Calculated properties

Ge3S2Se2Te2 in P3m1 was studied in rev-vdW-DF2, where its E_form equals -0.12 eV/atom.